Formula	System	Method	Remark	BE(Cl 2p3/2) + Φ(adsorbate-free surface) − BE(Cl 2p3/2, Cl bonded to Si in SiHCl3 gas) [eV]
clean Al(111)	Cl atom (in Cl2HSi; bonded to Si) of reacted SiHCl3 (split into Cl2HSi (on Al) and Cl (on Al)), adsorbed at a surface density of 0.91 × 10¹⁴ per cm²	RPBE ΔSCF on r²SCAN+rVV10 geometries	not checked against measurements; other products may be lower	-3.25